GGA-PBEsol predicts that niobium gallium carbide [No. 166] has a V/N of 14.3 Å^3/atom.
LDA gives V_Se⁰ in MgZn₅S₅Se [No. 156] (48 atoms per supercell, pure elements as reference) (remark: doubtful: it includes the strain energy of another functional's geometry) a formation energy E_f of 4.04 eV.
r²SCAN predicts that Ag₂Cu₃ [No. 123] has a ΔE_f of 0.07 eV atom⁻¹.
r²SCAN gives a neutral Sn-on-Pb antisite in PbBi2SnO6 [R-3] (40-atom cell, from the pure elements) a formation energy E_f of 0.60 eV.
OFR2 predicts that Hf₂Cu₂SnSiAs₂ [No. 115] has a near-Fermi-level density of states (DOS, window half-width ≈ 0.4 eV) of 0.195 states/eV per atom.
GGA-PBEsol predicts that the LaPb (001) surface [No. 141] (slab thickness = 16.6 Å) has a surface energy σ of 0.62 J/m^2.
HSE06 predicts that the SrLa₂Cu₆ (10-10) surface [No. 191] (slab thickness = 19.1 Å) (remark: doubtful: it includes the strain energy of another functional's geometry) has a surface energy σ of 1.06 J/m^2.
HSE06 predicts that a neutral Ge vacancy (next to 3 Ge and 1 Si) in Ge2Si [P-3m1] (24-atom cell) has a calculated highest occupied to lowest unoccupied eigenvalue gap of 0.000 eV.
PET-MAD-S 1.6 (machine-learned potential) predicts that Al₂SbP [No. 115] has a VRH shear modulus G of 35.17 GPa, a Young's modulus (Voigt–Reuss–Hill average) of 88.87 GPa, a ΔE_mix vs. F-43m AlP and F-43m AlSb of 82.17 meV/atom, a Hill-averaged Poisson ratio of 0.264, a longitudinal wave velocity of the polycrystalline aggregate of 5.618 km s⁻¹ and a shear sound speed (polycrystalline) of 3.183 km s⁻¹.
GGA-PBEsol predicts that a neutral In vacancy in InGaP2 [P3m1] (36-atom cell, from the pure elements) (remark: doubtful) has a formation energy E_f of 3.46 eV.
rev-vdW-DF2 gives Ca_Sr (14-fold site) in Sr₁₀Si₁₀O [No. 12] (on 1 of 20 sublattice sites) a near-Fermi-level density of states (DOS, window half-width ≈ 0.4 eV) of 0.319 states/eV per atom.
HSEsol gives Na3HF2 [P-3m1] a calculated E_g of 4.65 eV.